Calculated properties

[vdW-DF] Mg2Al2Te4Se (P-3m1), +1% uniaxial strain along [1-100]: minimum optical phonon frequency ω_min at the Γ point (imaginary modes negative) = 31.10 cm⁻¹
[MACE-MPA-0+D3(BJ) (machine-learned potential)] Sn2O3 (C2/m), +1% biaxial strain in the (001) plane: minimum optical phonon frequency ω_min at the Γ point (imaginary modes negative) = 63.55 cm⁻¹
[GFN1-xTB (tight binding)] Al4NPAs2 (Pm): minimum optical phonon frequency ω_min at the Γ point (imaginary modes negative) = 51.61 cm⁻¹
[PET-OMAD-S (machine-learned potential)] CdPb3S3Se (Pmmm): minimum optical phonon frequency ω_min at the Γ point (imaginary modes negative) = 24.63 cm⁻¹